First-principles data

Within r²SCAN, tetragonal Th2N2Se [I4/mmm, #139] (lattice parameters set to Th2N2Te values) is found to have a mean distance to the nearest neighbour of 2.605 Å and a mean distance from the Se site to its 22 nearest neighbours of 3.872 Å. Within HSE, orthorhombic perovskite BTO is found to have a theoretical smallest direct gap of 3.933 eV. In experiments on BaTiO3 (tetragonal, P4mm), the smallest direct gap is 3.05 eV (single crystal, 298 K, from k^2 extrapolation, optical absorption edge).